The (100) surface of La4Sn2O in I4/mmm (12.1 Å film) was studied in DFT-r2SCAN, where its workfunction equals 2.82 eV.